First-principles data

tetragonal ZrO2 (zirconium oxide) in P4_2/nmc, no. 137, Pb at the Zr position, under the most favourable growth conditions for the dopant, Δμ_Pb = -1.39 eV and Δμ_Zr = -8.96 eV relative to the elemental phases by r2SCAN with HSE06 band edges (remark: not checked against measurements) => defect formation energy of the 0 charge state for EF at the valence band edge 1.08 eV, defect formation energy of the -1 charge state for EF at the valence band edge 4.41 eV, defect formation energy of the -2 charge state for EF at the valence band edge 7.22 eV, formation energy with the Fermi level at midgap 1.08 eV
alpha-germanium, Ag on a lattice site, under the most favourable growth conditions for the dopant, Δμ_Ag = 0 eV and Δμ_Ge = 0 eV relative to the elemental phases by r2SCAN with HSE06 band edges (remark: an unsure finite-size correction; not checked against measurements) => defect formation energy of the +1 charge state for EF at the valence band edge 1.93 eV, defect formation energy of the 0 charge state for EF at the valence band edge 2.01 eV, defect formation energy of the -1 charge state for EF at the valence band edge 2.36 eV, defect formation energy of the -2 charge state for EF at the valence band edge 3.02 eV, formation energy with the Fermi level at midgap 1.98 eV